DFT results

non-crystalline SiO₂ carrying 4.1 OH per nm² of surface, C atom (in C3H9OSi; bonded to 3 H and C) of the adsorbed product of the step O-H* + SiHMe(OEt)2 → O-SiHMe(OEt)* + EtOH, coverage 0.69 × 10¹⁴ cm⁻² by PBEsol ΔSCF on r²SCAN+rVV10 geometries (remark: not checked against measurements; one small patch, and a learned potential made the glass; the surface is metastable, as it has a lower form; the product may have lower forms) → core-level C 1s binding-energy shift (relative to C bonded to 3 H and C in gaseous SiHMe(OEt)2) -0.23 eV
hydroxylated monoclinic HfO2(-111), with 2.3 terminal OH and 2.3 bridging OH per nm², C atom (bonded to O and Co; C-O 1.16 Å, C-Co 1.73 Å) of intact adsorbed Co(CO)3(NO), coverage 0.76 per nm² by r²SCAN ΔSCF on r²SCAN+rVV10 geometries (remark: not checked against measurements; a bond of the surface opens; less sure, as electrons probably drifted into a level that the hole pulls down) → binding-energy shift ΔEb of the C 1s photoemission peak, taking C attached to both O and Co in gas-phase Co(CO)₃(NO) as zero -1.82 eV, final-state (core-hole screening) contribution to ΔEB(C 1s), ref. C bonded to O and Co in gaseous Co(CO)₃(NO) -1.71 eV